First-principles data

| formula | system | method | remark | quadrupole coupling C_Q of ¹¹⁵In [MHz] |
|---|---|---|---|---|
| a-InGaZnO4 model prepared by cooling at 270 K/ps | In atom (bonded to 5 O; to 6 O without the defect; 3.46 Å from the defect) at an O vacancy holding two H (charge +2; as one H on metal and a hydroxyl; the missing O was bonded to 2 In and 1 Ga; nearest metals Ga at 1.8 Å, In at 2.4 Å, Zn at 2.9 Å, In at 3.0 Å and In at 3.7 Å) | LAK on r2SCAN geometries | such values missed their lab check, which had only other elements; a learned potential made the glass | 204 |